Simulation summary

compound & case & method & remark & dissociation energy at 0 K [eV] \\
\hline
the gas-phase dissociation SiMeI2⁻ → SiMeI + I⁻ & - & ωB97M-V//ωB97X-D3(BJ) & not checked against measurements & 1.54 \\
the gas-phase dissociation IrCp(CO)(py)⁺ → IrCp(py)⁺ (rearranged) + CO & py: pyridine & ωB97M-V//ωB97X-D3(BJ) & not checked against measurements; far from the other functionals & 1.89 \\
the gas-phase dissociation NbF5(NH3)⁻ → NbF4(NH3)⁻ (as loosely held pieces) + F & - & ωB97M-V//ωB97X-D3(BJ) & not checked against measurements & 5.93 \\
the gas-phase dissociation HfF3(OH)⁺ → HfF3⁺ + OH & - & ωB97M-V//ωB97X-D3(BJ) & not checked against measurements & 1.80 \\
gas-phase dissociation PhCHO⁺ → Ph⁺ + HCO & parent molecule: benzaldehyde & ωB97M-V//ωB97X-D3(BJ) & not checked against measurements & 2.93 \\
the gas-phase dissociation Hf(MeCp)(NMe2)2⁺ → Hf(MeCp)(NMe2) + NMe2⁺ & - & ωB97M-V//ωB97X-D3(BJ) & not checked against measurements; a ground state's spin is unsure; spin-contaminated; the ion is taken intact, though it has a lower isomer & 7.54 \\
gas-phase release of a singly charged chlorine cation from Si3Cl8⁺ to form SiCl3SiClSiCl3 & parent molecule: octachlorotrisilane & ωB97M-V//ωB97X-D3(BJ) & not checked against measurements & 8.14 \\
gas-phase cleavage of Ni(CO)2(OH2)⁺ into Ni(CO)(OH2) and CO with charge retention on CO & - & ωB97M-V//ωB97X-D3(BJ) & not checked against measurements; unsure, as CCSD(T) disagrees; the double hybrid and the other functionals disagree & 8.81 \\
gas-phase dissociation n-C3F7⁺ → CF3CF2CF + F⁺ & parent molecule: heptafluoropropyl radical & ωB97M-V//ωB97X-D3(BJ) & not checked against measurements & 13.11 \\
removal of one neutral bromine atom from gaseous TeBr3⁻ to leave TeBr2⁻ & - & ωB97M-V//ωB97X-D3(BJ) & not checked against measurements & 2.07 \\
gas-phase release of a singly charged fluorine cation from IrF(CO)3⁺ to form Ir(CO)3 & - & ωB97M-V//ωB97X-D3(BJ) & not checked against measurements & 13.25 \\
the gas-phase dissociation CdH⁺ → Cd + H⁺ & - & ωB97M-V//ωB97X-D3(BJ) & not checked against measurements & 6.79 \\
gas-phase release of a singly charged iodine cation from CBr2I⁺ to form CBr2 & - & ωB97M-V//ωB97X-D3(BJ) & not checked against measurements & 4.28 \\
gas-phase dissociation Zn(NHMe)⁺ → Zn⁺ + NHMe & - & ωB97M-V//ωB97X-D3(BJ) & not checked against measurements; a ground state's spin is unsure; the ion is at best metastable & 2.32 \\
gas-phase dissociation CH2ClCH2Cl⁺ → CH2Cl⁺ + CH2Cl & parent molecule: 1,2-dichloroethane & ωB97M-V//ωB97X-D3(BJ) & not checked against measurements & 1.80 \\
removal of one neutral bromine atom from gaseous SnBr4⁻ to leave SnBr3⁻ & - & ωB97M-V//ωB97X-D3(BJ) & not checked against measurements & 1.43 \\